r2SCAN meta-GGA predicts that Cu1 F6 Re1 (Cc) has a calculated energy band gap of 0.37 eV.

r2SCAN meta-GGA predicts that As2 Pt1 S3 Y6 (C2/m) has a mean imaginary part of the interband dielectric function from 800 to 2500 nm of 22.

r²SCAN shifted to the HSE06 gap predicts that F6 Nb1 Rb1 (R-3) has a refractive index in the long-wavelength limit of 1.53, an electronic contribution to the dielectric constant of 2.33, an index of refraction at 589 nm of 1.54, a long-wavelength birefringence of 0.015, a birefringence Δn at 589 nm of 0.016 and an Abbe number of 58.

r²SCAN+rVV10 predicts that C14H16B2FeO4 (C2/m) has a Vzz at the O nucleus of 14.7 ×10²¹ V/m², an O quadrupolar asymmetry parameter ηQ of 0.21, an O NQCC (absolute value) of 9.07 MHz and a highest nuclear quadrupole resonance frequency of oxygen of 2.70 MHz.

r2SCAN meta-GGA predicts that Sc2RhGa8 (P4/mmm) has a Vzz at the Sc nucleus of -0.44 ×10²¹ V/m², a Sc quadrupolar asymmetry parameter ηQ of 0.00, a Sc NQCC (absolute value) of 2.32 MHz, a highest nuclear quadrupole resonance frequency of scandium of 0.496 MHz, a Vzz at the Rh nucleus of 0.53 ×10²¹ V/m² and a Rh quadrupolar asymmetry parameter ηQ of 0.00.

r2SCAN meta-GGA predicts that Ni2Pd6Pt (C2/m) has a plasma frequency of 4.56 eV, a √⟨v_F²⟩ of 3.51 ×10⁵ m/s, a figure of merit ρ0λ of 11.0 ×10⁻¹⁶ Ω m², a minimum unscreened plasma frequency of 4.28 eV, a plasma frequency along the direction where it is highest of 4.72 eV and a ρλ product along the best axis of 9.41 ×10⁻¹⁶ Ω m².

r²SCAN+rVV10 gives Ag1 Hg2 N1 O5 (Pnma) a valence band DOS mass of 7.6 mₑ, a NV (300 K) of 5.3e+20 per cm³ and an energy separation ΔE to the next valence band of 0.00 eV.

r2SCAN meta-GGA gives In2 Ir1 Pt2 Sc5 (P4/mbm) a bulk resistivity times mean free path along the axis where the product is largest of 24.6 ×10⁻¹⁶ Ω m².

r2SCAN meta-GGA predicts that Ce1 Rh1 Si3 (I4mm) has an avg. Bader vol. (Ce) of 19.5 Å^3, an avg. Bader vol. (Rh) of 20.8 Å^3 and an avg. Bader vol. (Si) of 15.7 Å^3.

r2SCAN meta-GGA gives Eu3 Ga4 Ge6 (C2/m) a R(450 nm) of 54 %, a R(550 nm) of 51 %, a R(633 nm) of 50 % and a R(650 nm) of 50 %.

HSE06 hybrid DFT predicts that C6H4ClCu2N5 (Cc) has a calculated direct gap Eg^dir of 2.55 eV and a calculated fundamental gap including spin–orbit effects of 2.41 eV.

r2SCAN meta-GGA gives Al1 Fe2 Ga1 Pt2 Ti2 (P-4m2) a ΔHf of -0.69 eV per atom.